Computed values

compound  symmetry  method  calculated density [g/cm^3]  formation energy with respect to competing phases [meV/atom]  energy of cohesion [eV atom⁻¹]
AlGeSbO6  P42nm  r2SCAN  5.93  -16  5.17